Calculated properties

[DFT (r2SCAN)] monoclinic TaKS5 (P2_1/c, no. 14): electron effective mass mn* (density of states) = 2.4 m₀, effective DOS Nc (T = 300 K) = 9.2e+19 per cm³, energy offset of the second conduction band from the first = 0.00 eV, mh = 2.5 m₀, mh* (DOS) = 5.7 m₀, Nv at 300 K = 3.4e+20 per cm³
[DFT (r2SCAN)] rhombohedral GeNbP3O12 (R3c, no. 161): electron effective mass mn* (density of states) = 7.8 m₀, effective DOS Nc (T = 300 K) = 5.5e+20 per cm³, energy offset of the second conduction band from the first = 0.04 eV, mh = 3.4 m₀, mh* (DOS) = 3.0 m₀, Nv at 300 K = 1.3e+20 per cm³
[r2SCAN+rVV10] Sc2TeS2 (Immm): electron effective mass mn* (density of states) = 1.1 m₀, effective DOS Nc (T = 300 K) = 2.9e+19 per cm³, energy offset of the second conduction band from the first = 0.42 eV, mh = 0.31 m₀, mh* (DOS) = 0.39 m₀, Nv at 300 K = 6.1e+18 per cm³
[r2SCAN+rVV10] K6GaP5 (Pmmn): electron effective mass mn* (density of states) = 0.46 m₀, effective DOS Nc (T = 300 K) = 7.8e+18 per cm³, energy offset of the second conduction band from the first = 0.00 eV, mh = 1.4 m₀, mh* (DOS) = 2.4 m₀, Nv at 300 K = 9.1e+19 per cm³
[r2SCAN+rVV10] C8H22I6N2 (P-1): electron effective mass mn* (density of states) = 7.1 m₀, effective DOS Nc (T = 300 K) = 4.8e+20 per cm³, energy offset of the second conduction band from the first = 1.02 eV, mh = 3.3 m₀, mh* (DOS) = 6.0 m₀, Nv at 300 K = 3.7e+20 per cm³
[DFT (r2SCAN)] IrTa(PO4)3 (P1): electron effective mass mn* (density of states) = 8.3 m₀, effective DOS Nc (T = 300 K) = 6e+20 per cm³, energy separation to the next conduction band of the same spin = 0.02 eV, spin splitting between the conduction band edges = 2.27 eV, mh = 10 m₀, mh* (DOS) = 5.1 m₀
[DFT (r2SCAN)] monoclinic CdSmB5O10 (P2_1/c, no. 14): electron effective mass mn* (density of states) = 0.71 m₀, effective DOS Nc (T = 300 K) = 1.5e+19 per cm³, energy offset of the second conduction band from the first = 0.71 eV, mh = 10 m₀, mh* (DOS) = 10 m₀, Nv at 300 K = 8.2e+20 per cm³
[r2SCAN+rVV10] monoclinic Sn3GeS6 (P2_1/m, no. 11): electron effective mass mn* (density of states) = 2.1 m₀, effective DOS Nc (T = 300 K) = 7.9e+19 per cm³, energy offset of the second conduction band from the first = 0.00 eV, mh = 2.3 m₀, mh* (DOS) = 3.7 m₀, Nv at 300 K = 1.8e+20 per cm³
[DFT (r2SCAN)] orthorhombic SrK4Si3O9 (Ama2, no. 40): electron effective mass mn* (density of states) = 0.48 m₀, effective DOS Nc (T = 300 K) = 8.3e+18 per cm³, energy offset of the second conduction band from the first = 1.20 eV, mh = 44 m₀, mh* (DOS) = 21 m₀, Nv at 300 K = 2.4e+21 per cm³
[r2SCAN+U] monoclinic UCs3Cl7 (Cm, no. 8): electron effective mass mn* (density of states) = 12 m₀, effective DOS Nc (T = 300 K) = 1e+21 per cm³, energy separation to the next conduction band of the same spin = 0.22 eV, spin splitting between the conduction band edges = 1.07 eV, mh* (DOS) = 15 m₀, Nv at 300 K = 1.4e+21 per cm³
[r2SCAN+U] monoclinic V7Ba8O22 (C2/m, no. 12): electron effective mass mn* (density of states) = 5.6 m₀, effective DOS Nc (T = 300 K) = 3.3e+20 per cm³, energy separation to the next conduction band of the same spin = 0.06 eV, spin splitting between the conduction band edges = 0.42 eV, mh = 2.4 m₀, mh* (DOS) = 5.8 m₀
[r2SCAN+U] orthorhombic FeNb2O6 (ferrous niobate) (Pbcn, no. 60): electron effective mass mn* (density of states) = 6.6 m₀, effective DOS Nc (T = 300 K) = 4.3e+20 per cm³, energy separation to the next conduction band of the same spin = 0.00 eV, mh = 21 m₀, mh* (DOS) = 15 m₀, Nv at 300 K = 1.4e+21 per cm³